Simulation summary

Compound; Space group; System; Theory; Ionization potential [eV]
Mg3ZnTe4; P-43m; (110) surface, ending in MgZnTe2 over Mg2Te2, from the bulk band edges; hybrid DFT (HSE06); 6.3